Calculated properties

Within binary-encounter-Bethe (BEB) theory on Hartree-Fock orbitals with an ωB97M-V threshold, gaseous SiHClI (name: chloroiodosilyl radical) (remark: this method missed its lab check) is found to have a total electron ionization (EI) cross-section maximum of 11.7 Å². Within binary-encounter-Bethe (BEB) theory on Hartree-Fock orbitals with an ωB97M-V threshold, gaseous Si(OH)2(OEt)2 (name: diethoxydihydroxysilane) (remark: this method missed its lab check) is found to have a total electron ionization (EI) cross-section maximum of 18.8 Å².